Calculated properties

We ran PBEsol on HfCu4Al3 (P4/mmm) (remark: without LO-TO splitting) and found that its highest zone-center phonon is 324 cm-1.

When Hf3TiRh4Bi4 (P-43m) is calculated with PBEsol, the hole mass (harmonic mean over directions) is 0.334 m_e, the shear modulus (Hill average) is 52.78 GPa, the Young's modulus (Hill average) is 140.6 GPa, the elastic constant C11 is 213.2 GPa and the elastic constant C12 is 102.7 GPa.

We ran LDA on SnCl3 (C2/m) (pressure: 8 GPa) (remark: doubtful: the cells may differ in a second way, such as a distortion that only some of them made, so their differences needn't come from the stated change) and found that its lowest optical phonon at the zone centre (negative if imaginary) is -49.69 cm⁻¹.

When CsSbSTe (R3m) is calculated with WC, the electron effective mass is 0.16 m_e.